First-principles data

NiSi₂ ALD (thermal, substrate: Si-terminated NiSi₂(111), pulse 1: Ni(acetylacetonate)2, pulse 2: SiH₄, pulse 3: H₂), doses: 10 Pa for 2 s then 100 Pa for 10 s then 100 Pa for 10 s, with 5 s purges, acac: acetylacetonate; a mean-field microkinetic model on r²SCAN+rVV10//rev-vdW-DF2 (worse than guessing on published processes) (remark: this model missed its lab check; the model has no sink for the precursor's carbon, so any that stays limits growth; saturation is unsure, as dense layers rebuild the surface; no growth of NiSi2, with solid SiO2 favoured; that may be false, as this functional puts deposition too far uphill; not yet steady); net growth per cycle (GPC) of Ni at 200 °C 0.00 atoms/nm²; net growth per cycle (GPC) of Si at 200 °C 0.013 atoms/nm²
Ni/Si-terminated NiSi(111) surface dosed with Ni(acac)2 and then SiH₃N(CH₃)₂ during thermal ALD of NiSi, doses: 10 Pa for 2 s then 100 Pa for 10 s, with 5 s purges, acac: acetylacetonate; a mean-field microkinetic model on rev-vdW-DF2 (worse than guessing on published processes) (remark: this model missed its lab check; growth from the precursor alone may be false; the model has no sink for the precursor's carbon, so any that stays limits growth; saturation is unsure, as dense layers rebuild the surface; no growth of NiSi, with solid C favoured; that may be false, as this functional puts deposition too far uphill; not yet steady); net growth per cycle (GPC) of Ni at 300 °C 0.00 atoms/nm²; net growth per cycle (GPC) of Si at 300 °C 0.0057 atoms/nm²
thermal ALD of Ni2Si on Ni-terminated δ-Ni2Si(100) (axes b < a < c) from NiCp(NO), then SiH4, doses: 10 Pa for 2 s then 100 Pa for 10 s, with 5 s purges; a mean-field microkinetic model on optB88-vdW//rev-vdW-DF2 (worse than guessing on published processes) (remark: this model missed its lab check; the precursor already loosens a ligand as it lands; the model has no sink for the precursor's carbon, so any that stays limits growth; saturation is unsure, as dense layers rebuild the surface; no growth of Ni2Si, with solid SiC favoured; that may be false, as this functional puts deposition too far uphill; a gap in growth may be false, as a full layer can jam in the model); net growth per cycle (GPC) of Ni at 200 °C 0.00 atoms/nm²; net growth per cycle (GPC) of Si at 200 °C 0.00 atoms/nm²; net growth per cycle (GPC) of Ni at 300 °C 0.00 atoms/nm²; net growth per cycle (GPC) of Si at 300 °C 0.00 atoms/nm²; net growth per cycle (GPC) of Ni at 400 °C 0.00 atoms/nm²; net growth per cycle (GPC) of Si at 400 °C 0.00 atoms/nm²